## GaO₇ScSi₂ (C2)
DFT-LDA results
electron effective mass: 0.65 electron masses

## Ge5Si3 (P3m1)
DFT (PBE) results
remark: doubtful
electron effective mass: 0.11 electron masses

## Sr2WTeO8 (I-4)
DFT (r2SCAN) results
electron effective mass: 1.02 electron masses

## ordered Bi₂Te₁.₅Se₁.₅, isolated sheet, ε_biax = +2.25% in plane
DFT (PBE) results
electron effective mass: 0.10 electron masses

## ilmenite CdSnO3 (R-3), -1.5% biaxial strain in the (0001) plane, other dimensions held
DFT (PBEsol) results
electron effective mass: 0.18 electron masses

## gold aluminum fluoride (AuAlF₄) (Cmmm)
DFT (PBEsol) results
electron effective mass: 0.79 electron masses

## ordered In₀.₂Al₀.₈N (R3m), lattice fixed to that of InGa₄N₅
DFT (PBE) results
electron effective mass: 0.22 electron masses

## ordered AlTe₀.₂₅Se₀.₅S₀.₂₅, isolated sheet, uniaxially strained in-plane by +4%, normal to a shortest lattice vector, remaining dimensions unchanged
PBEsol+D3 results
electron effective mass: 0.51 electron masses

## baddeleyite (zirconia), (001) plane strained biaxially by +2.25%, remaining dimensions unchanged
DFT (PBE) results
remark: doubtful
electron effective mass: 1.75 electron masses

## indium lead iodide (InPbI₃) (Cmcm)
DFT (PBEsol) results
electron effective mass: 0.32 electron masses

## ordered CdBiS₂I₀.₅Br₀.₅ (Cm)
DFT (PBEsol) results
electron effective mass: 0.30 electron masses

## ordered Sn₀.₅Si₀.₅O₂ (Imm2)
PBEsol+U results
electron effective mass: 0.72 electron masses

## WMoS4 (Pm), +2.25% biaxial strain in the (001) plane
DFT (r2SCAN) results
electron effective mass: 0.56 electron masses

## lead bismuth niobium oxide (Pb₂BiNbO₆) (Pmm2)
rev-vdW-DF2 results
electron effective mass: 0.54 electron masses

## Cd₄SSe₅Zn₂ (P3m1), -0.5% (0001) biaxial strain
DFT (PBEsol) results
electron effective mass: 0.07 electron masses

## Ga2SeS (P3m1), -4.5% biaxial strain in the (0001) plane, other dimensions held
PBE+D3(BJ) results
electron effective mass: 0.45 electron masses

## Pb4S2SeTe (Pm)
rev-vdW-DF2 results
remark: doubtful
electron effective mass: 0.45 electron masses

## palmierite-type O₈P₂Sr₃
DFT (r2SCAN) results
electron effective mass: 0.45 electron masses

## aluminum antimonide, uniaxially strained by +1% along [111]
PBE+D3 results
remark: doubtful: the k-points may have missed a band edge, or a crossing of bands
electron effective mass: 0.35 electron masses
lab value: unstrained AlSb (F-43m): electron mass 0.3 m_e (mean value)

## ordered Mg₀.₂₅Zn₀.₇₅S₀.₅Se₀.₅ (P3m1)
WC results
electron effective mass: 0.15 electron masses

## ordered Sn₁.₅GeSi₀.₅N₄ (Pm), uniaxially strained by +1.5% along [100]
RPBE results
electron effective mass: 0.20 electron masses

## lead indium tantalate (P4/mmm)
DFT-LDA results
remark: doubtful
electron effective mass: 0.43 electron masses

## zinc oxide
DFT (PBE) results
electron effective mass: 0.15 electron masses
lab value: electron mass 0.24 m_e (wurtzite)

## Sb₂SeTe₂, isolated sheet
DFT (PBE) results
electron effective mass: 0.10 electron masses